Computed values

Crystal, Symmetry, System, Method, Remark, Log10 of the solubility in H atoms per host atom (100 °C), Log10 of the solubility in H atoms per host atom (400 °C), Log10 of the solubility in H atoms per host atom (800 °C)
molybdenum silicide (MoSi2), I4/mmm, "H_i, at 1 bar H2, assuming no compound formation", PBEsol on rescaled r2SCAN geometries, not checked against measurements, -17.1, -11.0, -8.2